Within optB88-vdW, a (110)-oriented film of MnRhTe (≈11-Å-thick layer with the outermost Mn substituted by Cd, indices in the ordered crystal's lattice basis) is found to have a net magnetic moment μ of 0.7 μB/atom. Within DFT-PBEsol, an In dopant on a Sn site (InSn) in DyPd2Sn in Fm-3m (1 in 8) (remark: doubtful: the cells may be in different spin or electronic states, so their differences needn't come from the stated change) is found to have a density of states within about 0.4 eV of the Fermi energy of 1.638 states/eV per atom, a spin polarization around the Fermi energy of -69.85 % and a total spin magnetic moment of the cell of 38.52 μ_B. Within r2SCAN+rVV10, a neutral Ag-on-Ca antisite defect in CaAgAl<sub>6</sub> in P4/mmm (supercell of 32 atoms) is found to have a density of states within about 0.4 eV of the Fermi energy of 0.272 states/eV per atom. A (10-10)-oriented film of Y<sub>3</sub>PdAl<sub>3</sub>Si<sub>2</sub> (≈12-Å-thick layer with the outermost Y substituted by Lu, indices in the ordered crystal's lattice basis) was studied in DFT (r2SCAN), where its calculated band gap equals 0.0 eV. Within DFT-PBEsol, In replacing Tl in CaTl<sub>2</sub>O<sub>4</sub> in Cmcm (1 of 12 replaced) is found to have a substitution energy of -2.3 eV. Cd substituting for Mg in MgLaY in I4mm (1 in 9) was studied in DFT (r2SCAN), where its density of states within about 0.4 eV of the Fermi energy equals 1.167 states/eV per atom. Within DFT-PBEsol, a neutral I vacancy (next to 2 I and 1 Sr) in SrI<sub>4</sub> in P-1 (30-site supercell, μ_Sr at the Sr-rich limit) is found to have an E<sub>form</sub> of -0.1 eV. A neutral Ag vacancy in Ca<sub>2</sub>AgIn<sub>8</sub> in P4/mmm (relative to the pure elements, supercell of 44 atoms) was studied in hybrid DFT (HSE06) (remark: doubtful: it includes the strain energy of another functional's geometry), where its E<sub>form</sub> equals 0.4 eV. Within DFT-PBEsol, Sc<sub>2</sub>HfNiCu<sub>2</sub>Al<sub>3</sub>(010) surface in Amm2 (17.9-Å-thick slab) is found to have a surface energy of 1.9 J/m^2. Within SOGGA, a neutral Al-on-Y antisite defect in YGa<sub>2</sub>AlN<sub>4</sub> in Pmm2 (relative to the pure elements, supercell of 32 atoms) (remark: doubtful: it includes the strain energy of another functional's geometry) is found to have an E<sub>form</sub> of 0.1 eV. Within r2SCAN+rVV10, CsLiI2 in P4/nmm is found to have an electron effective mass m* of 0.34 m_e. Within HSE06+D3(BJ), Al replacing Ge (next to 2 S and 4 Se) in Sn<sub>2</sub>Ge<sub>2</sub>SSe<sub>7</sub> in Pm (1 of 4 replaced) (remark: doubtful: it includes the strain energy of another functional's geometry) is found to have a substitution energy of -1.3 eV. A sheet of Sc2O2ClBr in Pmm2 (3 layers) was studied in r2SCAN+D3(BJ)-ATM, where its calculated minimum direct energy gap equals 3.702 eV. TaWSSe<sub>3</sub> in P3m1 was studied in DFT (r2SCAN), where its density of states within about 0.4 eV of the Fermi energy equals 0.340 states/eV per atom. ScGeSbTe<sub>4</sub> in Cm was studied in evGW0@r2SCAN, where its calculated band gap equals 0.7 eV. HfNiAl(10-10) surface in P-62m (5.9-Å-thick slab) was studied in DFT-PBEsol, where its calculated band gap equals 0.0 eV. A (001)-oriented film of WCr (approximately 12 Å thick) was studied in HISS, where its density of states within about 0.2 eV of the Fermi energy equals 0.615 states/eV per atom. Within HSEsol, AgCu<sub>3</sub>In(001) surface in P-1 (12.1-Å-thick slab) is found to have a work function of 4.3 eV. Within DFT-PBEsol, RbCaCl<sub>3</sub>(100) surface in I4/mcm (7.4-Å-thick slab) is found to have a calculated minimum direct energy gap of 5.044 eV. Within DFT-PBEsol, W substituting for V in Rb2AgVSe4 in Fddd (1 in 4) is found to have a total spin magnetic moment of the cell of 1 μ_B and a max. atomic spin moment m<sub>s</sub> of 0.306 μ_B. A 2D sheet of Bi<sub>2</sub>Te<sub>3</sub> in R3m (2-layer-thick film) was studied in r2SCAN+D3(BJ), where its electron effective mass m* equals 0.10 m_e. Within WC, RbScS<sub>2</sub>(11-20) surface in R-3m (9.5-Å-thick slab) is found to have a surface energy of 0.6 J/m^2. A neutral In interstitial in In5As4Sb in Cm (30-atom cell, from the pure elements) was studied in OFR2 (remark: doubtful: it includes the strain energy of another functional's geometry), where its E<sub>form</sub> equals 2.1 eV. The (100) surface of MoPtNi2 in I4/mmm (9.3 Å film) was studied in PET-OMat-S (machine-learned potential), where its surface energy equals 2.4 J/m^2.